r2SCAN with HSE06 band edges run on AgAlO2 in Pna21, interstitial Ag, in equilibrium with the phases into which the crystal would decompose finished: defect formation energy E^f for a mid-gap Fermi level = 1.67 eV
r2SCAN+rVV10 run on (0001) P₂TeS₆ surface in R3, no. 146, terminated by 3 S, with P beneath, from the bulk band edges finished: CBM depth below vacuum = 4.61 eV
DD-RSH-CAM run on ZnTe (zinc telluride) in F4̄3m, no. 216, Hf_Zn finished: zero-phonon line for electron capture in charge state +2 = 1.65 eV, Franck-Condon shift d_FC for capture of an electron by a center of charge +2 = 0.16 eV, mean phonon energy ħω for electron capture at q = +2 = 20 meV, lower bound to the Huang-Rhys S factor for electron capture at a centre in charge state +2 = 8.1, classical CC-diagram barrier to nonradiative electron trapping by a defect of charge +2 = 3.38 eV, PL peak position for radiative electron capture by the +2 charge state = 1.49 eV
r2SCAN+rVV10 run on Te₃SeO₈ in P1̄, no. 2 finished: ΔE_hull = 0.0 meV per atom, E_coh = 3.79 eV per atom, ρ = 5.60 g/cm3, ΔH_f (incl. SOC) = -1.026 eV per atom